First-principles data

In-Ga-Zn oxide (amorphous, 2:1:1 metal atomic ratio), In atom (bonded to 5 O and 1 H; to 6 O without the defect; 1.98 Å from the defect) at an O vacancy holding one H (charge -1; as H on metal; the missing O was bonded to 2 In and 2 Zn; nearest metals Zn at 1.5 Å, In at 2.1 Å, In at 2.2 Å, Zn at 2.4 Å and In at 3.4 Å); r²SCAN (remark: such values missed their lab check, which had only other elements; a learned potential made the glass; it may ionize in a larger cell; metals trap two of the electrons, and in HSE06 such forms are almost never as stable as charge +1); ¹¹⁵In NMR quadrupolar coupling parameter C_Q: -127 MHz; ηQ: 0.40
amorphous In-Zn-O with In:Zn = 1:3, In atom (bonded to 5 O and 1 H; to 6 O without the defect; 2.08 Å from the defect) at an O vacancy holding two H (charge 0; as two H on metals; the missing O was bonded to 3 In and 1 Zn; nearest metals In at 2.1 Å, Zn at 2.1 Å, In at 2.2 Å, In at 2.6 Å and Zn at 2.9 Å); r²SCAN (remark: such values missed their lab check, which had only other elements; a learned potential made the glass); ¹¹⁵In NMR quadrupolar coupling parameter C_Q: 208 MHz; ηQ: 0.32
amorphous In-Zn-O with In:Zn = 5:1, In atom (bonded to 6 O at 2.09 to 2.42 Å), defect-free, quenched sample 1; HSE06 on r²SCAN geometries (remark: such values missed their lab check, which had only other elements; a learned potential made the glass; the sign means little, as η is near 1); ¹¹⁵In NMR quadrupolar coupling parameter C_Q: 118 MHz
amorphous In-Ga-Zn oxide (In:Ga:Zn = 5:1:3), In atom (neighbours O at 2.11, 2.14, 2.21, 2.25 and 2.27 Å; H at 2.00 Å; nearest metal Ga at 3.19 Å; 2.0 Å from the defect) at interstitial H (charge -1; as H on metal; nearest metals In at 2.0 Å, In at 2.1 Å, In at 2.3 Å, Zn at 2.8 Å and Ga at 3.4 Å); LAK on r²SCAN geometries (remark: such values missed their lab check, which had only other elements; a learned potential made the glass; usually not the lowest form at this charge); ¹¹⁵In NMR quadrupolar coupling parameter C_Q: 181 MHz; ηQ: 0.42
In-Ga-Zn oxide (amorphous, 1:3:2 metal atomic ratio), In atom (bonded to 5 O at 2.04 to 2.54 Å), defect-free, quenched sample 4; LAK on r²SCAN geometries (remark: such values missed their lab check, which had only other elements; a learned potential made the glass); ¹¹⁵In NMR quadrupolar coupling parameter C_Q: -212 MHz
amorphous In-Zn-O with In:Zn = 1:1, In atom (neighbours O at 2.00, 2.11, 2.20 and 2.23 Å; H at 1.84 Å; nearest metal Zn at 3.17 Å; 1.84 Å from the defect) at an O vacancy holding two H (charge +2; as one H on metal and a hydroxyl; the missing O was bonded to 4 In; nearest metals In at 1.9 Å, In at 2.2 Å, In at 2.3 Å, In at 2.3 Å and Zn at 3.5 Å); r²SCAN (remark: such values missed their lab check, which had only other elements; a learned potential made the glass); ¹¹⁵In NMR quadrupolar coupling parameter C_Q: -193 MHz; ηQ: 0.33
low-density a-InGaZnO4 (ρ = 4.75 g/cm³), In atom (bonded to 5 O; 3.81 Å from the defect) at an O vacancy (charge +2; the missing O was bonded to 3 In and 1 Ga; nearest metals In at 2.4 Å, In at 2.6 Å, Ga at 2.7 Å, In at 3.0 Å and Zn at 3.6 Å); LAK on r²SCAN geometries (remark: such values missed their lab check, which had only other elements; a learned potential made the glass; the structure isn't a minimum in HSE06; includes a lasting rearrangement of the glass); ¹¹⁵In NMR quadrupolar coupling parameter C_Q: 363 MHz
In-Ga-Zn oxide (amorphous, 3:1:2 metal atomic ratio), In atom (bonded to 6 O; to 5 O without the defect; 2.81 Å from the defect) at interstitial H (charge +1; as a hydroxyl; nearest metals Zn at 2.5 Å, Ga at 2.5 Å, In at 2.6 Å, In at 2.8 Å and In at 2.9 Å); r²SCAN (remark: such values missed their lab check, which had only other elements; a learned potential made the glass); ¹¹⁵In NMR quadrupolar coupling parameter C_Q: -107 MHz; ηQ: 0.57
In-Ga-Zn oxide (amorphous, 2:1:2 metal atomic ratio), In atom (bonded to 6 O; 2.62 Å from the defect) at an O vacancy holding one H (charge +1; as H on metal; the missing O was bonded to 2 In and 2 Zn; nearest metals Zn at 1.8 Å, Zn at 1.9 Å, In at 2.2 Å, In at 2.6 Å and Ga at 3.4 Å); r²SCAN (remark: such values missed their lab check, which had only other elements; a learned potential made the glass); ¹¹⁵In NMR quadrupolar coupling parameter C_Q: 217 MHz; ηQ: 0.87
amorphous In-Ga oxide (In:Ga = 3:1), In atom (neighbours O at 2.05, 2.05, 2.08 and 2.08 Å; nearest metal In at 3.38 Å; 2.23 Å from the defect) at an O vacancy (charge +2; the missing O was bonded to 3 In and 1 Ga; nearest metals In at 2.2 Å, Ga at 2.3 Å, In at 2.3 Å, In at 2.8 Å and Ga at 3.1 Å); LAK on r²SCAN geometries (remark: such values missed their lab check, which had only other elements; a learned potential made the glass); ¹¹⁵In NMR quadrupolar coupling parameter C_Q: 394 MHz; ηQ: 0.21
In-Ga-Zn oxide (amorphous, 3:1:1 metal atomic ratio), In atom (bonded to 5 O; 3.15 Å from the defect) at an O vacancy (charge +2; the missing O was bonded to 3 In; nearest metals In at 2.6 Å, In at 2.6 Å, In at 2.7 Å, In at 3.1 Å and In at 3.5 Å); r²SCAN (remark: such values missed their lab check, which had only other elements; a learned potential made the glass); ¹¹⁵In NMR quadrupolar coupling parameter C_Q: -111 MHz; ηQ: 0.77
In-Ga-Zn oxide (amorphous, 5:1:6 metal atomic ratio), In atom (bonded to 5 O; 3.95 Å from the defect) at an O vacancy holding one H (charge +1; as H on metal; the missing O was bonded to 2 In and 2 Zn; nearest metals Zn at 2.0 Å, In at 2.3 Å, Zn at 2.4 Å, In at 2.5 Å and Zn at 2.9 Å); HSE06 on r²SCAN geometries (remark: such values missed their lab check, which had only other elements; a learned potential made the glass); ¹¹⁵In NMR quadrupolar coupling parameter C_Q: 285 MHz
In-Ga-Zn oxide (amorphous, 2:2:1 metal atomic ratio), In atom (bonded to 5 O at 2.07 to 2.36 Å), defect-free, quenched sample 2; r²SCAN (remark: such values missed their lab check, which had only other elements; a learned potential made the glass); ¹¹⁵In NMR quadrupolar coupling parameter C_Q: 327 MHz; ηQ: 0.38
amorphous In2O3, In atom (bonded to 5 O; 3.10 Å from the defect) at interstitial H (charge -1; as a hydroxyl; nearest metals In at 2.6 Å, In at 2.7 Å, In at 2.8 Å, In at 2.8 Å and In at 3.1 Å); r²SCAN (remark: such values missed their lab check, which had only other elements; a learned potential made the glass; it may ionize in a larger cell; metals trap two of the electrons, and in HSE06 such forms are almost never as stable as charge +1; includes a lasting rearrangement of the glass); ¹¹⁵In NMR quadrupolar coupling parameter C_Q: -81 MHz; ηQ: 0.59
amorphous In-Ga-Zn oxide (In:Ga:Zn = 1:1:2), In atom (bonded to 6 O; 2.75 Å from the defect) at interstitial H (charge -1; as a hydroxyl; nearest metals Zn at 2.4 Å, Zn at 2.5 Å, In at 2.7 Å, Zn at 2.8 Å and Zn at 3.3 Å); HSE06 on r²SCAN geometries (remark: such values missed their lab check, which had only other elements; a learned potential made the glass; metals trap two of the electrons, and in HSE06 such forms are almost never as stable as charge +1; includes a lasting rearrangement of the glass); ¹¹⁵In NMR quadrupolar coupling parameter C_Q: -202 MHz
In-Ga-Zn oxide (amorphous, 4:1:1 metal atomic ratio), In atom (neighbours O at 2.11, 2.17, 2.25, 2.25 and 2.38 Å; H at 1.87 Å; nearest metal In at 3.23 Å; 1.8 Å from the defect) at an O vacancy holding one H (charge -1; as H on metal; the missing O was bonded to 4 In; nearest metals In at 1.8 Å, In at 2.0 Å, In at 2.6 Å, In at 2.8 Å and In at 3.4 Å); HSE06 on r²SCAN geometries (remark: such values missed their lab check, which had only other elements; a learned potential made the glass; it may ionize in a larger cell; metals trap two of the electrons, and in HSE06 such forms are almost never as stable as charge +1); ¹¹⁵In NMR quadrupolar coupling parameter C_Q: -262 MHz; ηQ: 0.10
amorphous In-Ga-O with In:Ga = 1:5, In atom (bonded to 6 O; 3.96 Å from the defect) at an O vacancy (charge +2; the missing O was bonded to 2 In and 2 Ga; nearest metals Ga at 2.0 Å, In at 2.4 Å, In at 3.0 Å, Ga at 3.1 Å and In at 3.3 Å); HSE06 on r²SCAN geometries (remark: such values missed their lab check, which had only other elements; a learned potential made the glass; includes a lasting rearrangement of the glass); ¹¹⁵In NMR quadrupolar coupling parameter C_Q: 176 MHz
amorphous In-Zn-O with In:Zn = 2:1, In atom (bonded to 4 O; 2.91 Å from the defect) at interstitial H (charge +1; as a hydroxyl; nearest metals Zn at 2.3 Å, In at 2.6 Å, In at 2.6 Å, Zn at 2.6 Å and In at 2.9 Å); r²SCAN (remark: such values missed their lab check, which had only other elements; a learned potential made the glass); ¹¹⁵In NMR quadrupolar coupling parameter C_Q: -190 MHz; ηQ: 0.35
In-Ga-Zn oxide (amorphous, 1:2:1 metal atomic ratio), In atom (bonded to 5 O at 2.04 to 2.24 Å), defect-free, quenched sample 1; r²SCAN with semicore states (remark: such values missed their lab check, which had only other elements; a learned potential made the glass); ¹¹⁵In NMR quadrupolar coupling parameter C_Q: -398 MHz
In-Ga-Zn oxide (amorphous, 10:1:1 metal atomic ratio), In atom (bonded to 4 O; 3.83 Å from the defect) at interstitial H (charge +1; as a hydroxyl; nearest metals Zn at 2.2 Å, In at 2.6 Å, In at 2.7 Å, In at 2.8 Å and In at 2.9 Å); r²SCAN (remark: such values missed their lab check, which had only other elements; a learned potential made the glass); ¹¹⁵In NMR quadrupolar coupling parameter C_Q: -144 MHz; ηQ: 0.52
In-Ga-Zn oxide (amorphous, 1:1:4 metal atomic ratio), In atom (bonded to 5 O; 3.83 Å from the defect) at an O vacancy holding two H (charge +2; as one H on metal and a hydroxyl; the missing O was bonded to 4 Zn; nearest metals Zn at 2.0 Å, Zn at 2.3 Å, Zn at 2.3 Å, Zn at 2.3 Å and Zn at 3.5 Å); LAK on r²SCAN geometries (remark: such values missed their lab check, which had only other elements; a learned potential made the glass); ¹¹⁵In NMR quadrupolar coupling parameter C_Q: 138 MHz
amorphous In-Ga-O with In:Ga = 1:1, In atom (bonded to 6 O; 2.80 Å from the defect) at an O vacancy holding one H (charge -1; as H on metal; the missing O was bonded to 3 In and 1 Ga; nearest metals Ga at 1.7 Å, In at 1.8 Å, In at 2.5 Å, Ga at 3.6 Å and Ga at 3.7 Å); LAK on r²SCAN geometries (remark: such values missed their lab check, which had only other elements; a learned potential made the glass; metals trap two of the electrons, and in HSE06 such forms are almost never as stable as charge +1); ¹¹⁵In NMR quadrupolar coupling parameter C_Q: -176 MHz